Relaxed structures from a DFT study of an ordered monolayer of the phosphonic acid C2H7O3P (R-PO(OH)2 → RPO3H* + ½ H2, R = ethyl) on bare Pt(111)

They can include metastable forms, forms that only their symmetry keeps from distorting, and reference structures, such as a clean host or a free molecule. Many lattices were held, and may come from another functional. Learned potentials proposed many of the starting structures, and made any amorphous part.

A slab (2 C, 6 H, 3 O, 1 P and 12 Pt atoms), relaxed in rev-vdW-DF2 with the first 6 atoms held:
24
Lattice="-4.1634 2.4037 0 0 -4.8075 0 0 0 30" pbc="T T F"
Pt 0 -3.205 1
Pt -1.388 -0.801 1
Pt -2.776 1.603 1
Pt -2.776 -1.603 3.266
Pt 0 -1.603 3.266
Pt -1.388 0.801 3.266
Pt -0.001 -4.491 5.611
Pt -1.406 -2.09 5.551
Pt -2.759 0.316 5.558
Pt -2.784 -2.292 7.929
Pt -4.16 0.098 7.854
Pt -1.38 0.109 7.926
O -2.661 -2.297 10.121
O -1.558 0.057 10.064
H -3.616 1.124 10.53
O -0.169 -1.972 10.699
P -1.636 -1.323 10.719
C -2.061 -1.11 12.46
H -3.07 -0.67 12.464
H -0.921 -4.081 12.714
H -2.135 -2.117 12.903
C -1.063 -0.238 13.223
H -0.079 -0.727 13.292
H -1.417 -0.046 14.248

A slab (2 C, 6 H, 3 O, 1 P and 12 Pt atoms), relaxed in rev-vdW-DF2 with the first 6 atoms held:
24
Lattice="-4.1634 2.4037 0 0 -4.8075 0 0 0 30" pbc="T T F"
Pt 0 -3.205 1
Pt -1.388 -0.801 1
Pt -2.776 1.603 1
Pt -2.776 -1.603 3.266
Pt 0 -1.603 3.266
Pt -1.388 0.801 3.266
Pt -1.432 -2.449 5.541
Pt -2.831 -0.023 5.532
Pt -0.036 -0.023 5.577
Pt -1.569 -0.903 7.795
Pt -0.176 -3.315 7.883
Pt -2.95 1.507 7.876
O -2.836 1.35 10.011
O -0.161 -3.183 10.061
H -0.881 0.097 10.474
O -1.119 -0.865 10.672
P -3.99 0.59 10.67
H -2.676 -0.302 12.411
C -3.589 0.313 12.409
H -0.802 -3.742 12.772
H -3.333 1.296 12.834
C -0.548 -2.763 13.201
H -1.462 -2.15 13.199
H -0.245 -2.916 14.249

A slab (2 C, 6 H, 3 O, 1 P and 12 Pt atoms), relaxed in rev-vdW-DF2 with the first 6 atoms held:
24
Lattice="-4.1634 2.4037 0 0 -4.8075 0 0 0 30" pbc="T T F"
Pt 0 -3.205 1
Pt -1.388 -0.801 1
Pt -2.776 1.603 1
Pt -2.776 -1.603 3.266
Pt 0 -1.603 3.266
Pt -1.388 0.801 3.266
Pt -0.002 -4.486 5.611
Pt -1.406 -2.083 5.56
Pt -2.759 0.319 5.55
Pt -2.772 -2.282 7.926
Pt -4.157 0.113 7.855
Pt -1.368 0.127 7.928
O -2.607 -2.33 10.07
O -1.506 0.122 10.12
H -0.549 -1.266 10.511
O -3.997 0.442 10.669
P -2.529 1.094 10.722
H -4.159 -1.503 12.271
C -2.114 -3.498 12.486
H -2.033 -2.41 12.64
C -0.829 -4.199 12.923
H -0.937 -0.485 12.869
H -2.977 0.963 13.076
H -0.582 -3.934 13.964

A slab (4 C, 12 H, 6 O, 2 P and 28 Pt atoms), relaxed in rev-vdW-DF2 with the first 14 atoms held:
52
Lattice="-9.7146 -2.4037 0 0 -4.8075 0 0 0 30" pbc="T T F"
Pt -6.939 -5.609 1
Pt -4.163 -5.609 1
Pt -8.327 -3.205 1
Pt -5.551 -3.205 1
Pt -2.776 -3.205 1
Pt 0 -3.205 1
Pt -1.388 -0.801 1
Pt -8.327 -6.41 3.266
Pt -6.939 -4.006 3.266
Pt -4.163 -4.006 3.266
Pt -1.388 -4.006 3.266
Pt -5.551 -1.603 3.266
Pt -2.776 -1.603 3.266
Pt 0 -1.603 3.266
Pt -8.343 -4.812 5.543
Pt -2.791 -4.817 5.508
Pt -1.391 -2.418 5.511
Pt -9.701 -7.204 5.572
Pt -5.554 -4.814 5.551
Pt -6.945 -2.441 5.573
Pt -4.192 -2.392 5.565
Pt -6.969 -5.637 7.792
Pt -2.796 -3.237 7.789
Pt -1.438 -0.834 7.788
Pt -4.165 -5.647 7.883
Pt -0.069 -3.255 7.873
Pt -8.372 -3.241 7.894
Pt -5.589 -3.231 7.891
O -5.604 -3.419 10.006
O -0.276 -3.016 9.99
O -3.976 -5.465 10.077
O -8.391 -3.365 10.059
H -7.832 -6.645 10.593
H -3.457 -2.177 10.559
P -8.845 -4.694 10.706
P -4.437 -4.129 10.704
O -3.2 -3.126 10.797
O -7.611 -5.699 10.869
H -0.774 -4.887 11.703
H -1.775 -1.511 12.017
H -5.726 -5.252 12.315
C -4.924 -4.503 12.399
C -9.376 -4.255 12.374
C -0.901 -0.947 12.369
H -6.21 -2.763 12.678
H -9.561 -5.195 12.922
H -4.054 -4.985 12.877
H -8.51 -3.765 12.855
C -5.382 -3.277 13.191
H -4.561 -2.555 13.316
H -1.11 -0.581 13.388
H -5.725 -3.574 14.194

A slab (4 C, 12 H, 6 O, 2 P and 28 Pt atoms), relaxed in rev-vdW-DF2 with the first 14 atoms held:
52
Lattice="-9.7146 -2.4037 0 0 -4.8075 0 0 0 30" pbc="T T F"
Pt -6.939 -5.609 1
Pt -4.163 -5.609 1
Pt -8.327 -3.205 1
Pt -5.551 -3.205 1
Pt -2.776 -3.205 1
Pt 0 -3.205 1
Pt -1.388 -0.801 1
Pt -8.327 -6.41 3.266
Pt -6.939 -4.006 3.266
Pt -4.163 -4.006 3.266
Pt -1.388 -4.006 3.266
Pt -5.551 -1.603 3.266
Pt -2.776 -1.603 3.266
Pt 0 -1.603 3.266
Pt -5.636 -4.86 5.516
Pt -2.848 -4.843 5.52
Pt -4.218 -2.467 5.532
Pt -7.022 -2.431 5.532
Pt -1.444 -2.449 5.538
Pt -8.396 -4.832 5.627
Pt -0.064 -0.024 5.59
Pt -4.389 -5.737 7.802
Pt -5.763 -3.334 7.795
Pt -1.64 -0.932 7.798
Pt -7.136 -5.74 7.899
Pt -8.552 -3.34 7.914
Pt -3.05 -3.335 7.871
Pt -0.253 -3.323 7.918
O -3.022 -3.422 9.984
O -6.869 -5.915 10.079
O -8.55 -3.12 10.084
O -0.419 -3.078 10.071
H -0.485 -0.75 10.486
H -6.404 -4.382 10.62
P -1.681 -3.736 10.659
O -1.451 -0.516 10.671
P -7.366 -2.401 10.759
O -6.174 -3.442 10.914
H -8.557 -5.891 12.288
C -7.834 -6.711 12.427
H -4.062 -3.505 12.431
C -1.895 -3.26 12.389
H -1.915 -2.158 12.401
H -9.287 -3.485 12.833
H -6.928 -6.273 12.881
H -1.002 -3.592 12.946
H -3.169 -4.948 12.963
C -3.179 -3.846 12.992
C -8.399 -3.028 13.297
H -7.65 -3.818 13.455
H -3.281 -3.535 14.043
H -8.693 -2.64 14.285

A slab (4 C, 12 H, 6 O, 2 P and 28 Pt atoms), relaxed in rev-vdW-DF2 with the first 14 atoms held:
52
Lattice="-9.7146 -2.4037 0 0 -4.8075 0 0 0 30" pbc="T T F"
Pt -6.939 -5.609 1
Pt -4.163 -5.609 1
Pt -8.327 -3.205 1
Pt -5.551 -3.205 1
Pt -2.776 -3.205 1
Pt 0 -3.205 1
Pt -1.388 -0.801 1
Pt -8.327 -6.41 3.266
Pt -6.939 -4.006 3.266
Pt -4.163 -4.006 3.266
Pt -1.388 -4.006 3.266
Pt -5.551 -1.603 3.266
Pt -2.776 -1.603 3.266
Pt 0 -1.603 3.266
Pt -8.315 -4.811 5.51
Pt -6.94 -2.392 5.526
Pt -1.408 -2.388 5.535
Pt -0.026 -0.007 5.522
Pt -5.545 -4.826 5.593
Pt -2.793 -4.788 5.581
Pt -4.166 -2.399 5.565
Pt -8.341 -3.195 7.79
Pt -5.612 -3.192 7.831
Pt -0.001 -3.191 7.779
Pt -1.348 -0.787 7.844
Pt -7.005 -5.603 7.913
Pt -4.242 -5.59 7.909
Pt -2.801 -3.229 7.86
O -1.393 -0.847 9.94
O -2.66 -3.109 9.954
O -3.995 -5.745 10.071
O -7.396 -5.514 10.175
P -2.624 -1.636 10.433
H -7.817 -3.976 10.611
H -5.008 -1.823 10.566
O -8.151 -3.088 10.98
O -5.72 -2.495 10.986
P -7.15 -1.885 11.122
C -2.529 -1.684 12.235
H -1.094 -3.325 12.276
H -0.361 -1.705 12.374
H -2.635 -5.453 12.593
H -3.408 -2.253 12.583
C -1.214 -2.317 12.705
C -7.378 -6.069 12.798
H -8.393 -5.644 12.853
H -6.67 -5.228 12.897
H -7.897 -3.119 13.815
H -6.15 -2.761 13.807
H -1.191 -2.397 13.804
C -7.153 -2.313 13.887
H -7.242 -1.856 14.885

A slab (4 C, 12 H, 6 O, 2 P and 28 Pt atoms), relaxed in rev-vdW-DF2 with the first 14 atoms held:
52
Lattice="-5.5512 -4.8075 0 1.3878 -7.2112 0 0 0 30" pbc="T T F"
Pt -4.163 -10.416 1
Pt -2.776 -8.012 1
Pt 0 -8.012 1
Pt -4.163 -5.609 1
Pt -1.388 -5.609 1
Pt -2.776 -3.205 1
Pt 0 -3.205 1
Pt -4.163 -8.814 3.266
Pt -1.388 -8.814 3.266
Pt -2.776 -6.41 3.266
Pt 0 -6.41 3.266
Pt -4.163 -4.006 3.266
Pt -1.388 -4.006 3.266
Pt 0 -1.603 3.266
Pt -4.174 -7.23 5.534
Pt -1.389 -7.188 5.539
Pt -5.547 -4.808 5.525
Pt -2.759 -4.805 5.549
Pt -1.383 -2.415 5.541
Pt -2.754 -9.635 5.569
Pt 0.028 -4.814 5.597
Pt -2.772 -8.008 7.834
Pt 0 -8.031 7.803
Pt -4.147 -5.63 7.799
Pt -4.162 -10.46 7.891
Pt -1.396 -5.655 7.869
Pt -2.796 -3.177 7.883
Pt 0.04 -3.186 7.884
O -4.048 -10.551 9.986
O -1.45 -5.42 10.003
O -2.666 -3.171 10.012
O -0.095 -3.204 10.076
H -5.161 -6.588 10.548
P -1.415 -3.934 10.491
H -0.802 -6.637 10.673
O -4.742 -5.721 10.909
P 1.315 -6.832 11.027
O -0.181 -7.344 11.092
H -2.468 -9.325 11.828
H -4.125 -8.789 12.06
C -1.448 -4.069 12.296
C -3.335 -9.415 12.496
H -2.441 -4.483 12.53
C -3.78 -10.878 12.616
H -0.723 -4.858 12.552
H -1.822 -1.968 12.783
H -0.122 -2.459 12.935
H -4.379 -4.294 13.06
C -1.16 -2.789 13.085
H 0.894 -6.179 13.276
H -3.073 -9.017 13.49
H -1.302 -2.975 14.161

A slab (2 C, 6 H, 3 O, 1 P and 16 Pt atoms), relaxed in rev-vdW-DF2 with the first 8 atoms held:
28
Lattice="-5.5512 0 0 0 -4.8075 0 0 0 30" pbc="T T F"
Pt -2.776 -3.205 1
Pt 0 -3.205 1
Pt -4.163 -0.801 1
Pt -1.388 -0.801 1
Pt -4.163 -4.006 3.266
Pt -1.388 -4.006 3.266
Pt -2.776 -1.603 3.266
Pt 0 -1.603 3.266
Pt -4.041 -2.509 5.54
Pt -1.251 -2.472 5.549
Pt -2.648 -0.092 5.523
Pt -5.433 -0.081 5.623
Pt -2.403 -3.458 7.827
Pt -3.761 -1.051 7.841
Pt -5.144 -3.472 7.922
Pt -1.007 -1.058 7.929
O -4.997 -3.166 10.024
O -1.165 -1.192 10.117
H -1.572 -4.456 10.707
P -0.597 -2.478 10.773
O -1.78 -3.517 11.015
H -4.455 -0.226 11.601
H -3.45 -1.673 11.814
C -4.275 -1.094 12.254
C -5.523 -1.978 12.389
H -0.798 -1.457 12.904
H -5.308 -2.898 12.959
H -3.958 -0.724 13.242

A slab (2 C, 6 H, 3 O, 1 P and 16 Pt atoms), relaxed in rev-vdW-DF2 with the first 8 atoms held:
28
Lattice="2.7756 4.8075 0 -2.7756 4.8075 0 0 0 30" pbc="T T F"
Pt 0 1.603 1
Pt -1.388 4.006 1
Pt 1.388 4.006 1
Pt 0 6.41 1
Pt 0 3.205 3.266
Pt -1.388 5.609 3.266
Pt 1.388 5.609 3.266
Pt 0 8.012 3.266
Pt -2.773 4.81 5.541
Pt -0.005 4.81 5.539
Pt -1.388 7.2 5.545
Pt 1.389 7.19 5.58
Pt -1.392 4.034 7.821
Pt 1.383 4.03 7.804
Pt -0.015 1.633 7.914
Pt 0.004 6.439 7.901
O 0.09 1.511 10.043
O -0.083 6.342 10.011
H 1.445 4.127 10.374
P -1.379 6.738 10.746
O 1.39 3.489 11.13
H -1.495 4.887 12.189
C -1.332 5.964 12.37
H 0.834 5.821 12.528
H 0.575 1.532 12.936
C -0.012 6.213 13.11
H 0.15 7.288 13.28
H -0.024 5.709 14.088

A slab (2 C, 6 H, 3 O, 1 P and 16 Pt atoms), relaxed in rev-vdW-DF2 with the first 8 atoms held:
28
Lattice="-5.5512 0 0 0 -4.8075 0 0 0 30" pbc="T T F"
Pt -2.776 -3.205 1
Pt 0 -3.205 1
Pt -4.163 -0.801 1
Pt -1.388 -0.801 1
Pt -4.163 -4.006 3.266
Pt -1.388 -4.006 3.266
Pt -2.776 -1.603 3.266
Pt 0 -1.603 3.266
Pt -4.073 -2.48 5.52
Pt -5.465 -0.085 5.534
Pt -2.675 -0.052 5.55
Pt -1.309 -2.463 5.621
Pt -5.25 -3.41 7.83
Pt -3.89 -1.01 7.816
Pt -2.5 -3.422 7.925
Pt -1.081 -1.028 7.917
O -0.901 -0.691 10.01
O -2.659 -3.553 10.113
H -3.004 -1.997 10.725
P -2.044 -0.006 10.776
O -3.189 -1.071 11.082
H -0.708 -3.423 12.106
C -1.387 -4.256 12.359
H -5.357 -0.927 12.581
H -2.233 -3.829 12.925
C -0.658 -0.533 13.155
H -1.332 -1.365 13.406
H -0.275 -0.116 14.099
